Simulation summary

Co5PdPt2 [R3m]; r2SCAN; net magnetization 1.29 μB/atom
Ag12In3Sn [Im-3m]; r2SCAN; DOS within ~0.4 eV of EF 0.305 states/eV per atom
Ti4Ga3Al [Pmm2]; PBEsol; Debye temperature derived from elastic moduli 445.9 K
Pb3ZnHg2Te6 [Cmmm]; r2SCAN; volume 31.1 Å³ per atom
α-NiMoO4, +0.8% biaxial strain in the (100) plane; r2SCAN (remark: doubtful); mh* (harmonic average over directions) 4.111 m_0
B6PAs3Sb2 [P3m1]; r2SCAN; formation energy from the elements 0.07 eV/atom
RaSrSTe [R3m], on the lattice of BaSrSTe; PBEsol; compression modulus 47 GPa
HfMo2Mn [F-43m]; vdW-DF3-opt1; volume 15.2 Å³ per atom
CdIn7 [Fm-3m]; PBEsol; volume 25.1 Å³ per atom
cinnabar CdTe, +2.4% shear strain between [11-20] and [0001]; HSE06 (remark: doubtful); calculated direct band gap 0.916 eV; 50th-percentile optical transition energy 4.067 eV; vs observed: unstrained CdTe (sphalerite, F-43m): band gap 1.5 eV (at Γ)
Ga2SiSe [I-42d]; LDA; volume 22.8 Å³ per atom
MnCo2Pb [Fm-3m], +1.5% uniaxial strain along [001], other dimensions held; MS-B86bl; net magnetization 1.35 μB/atom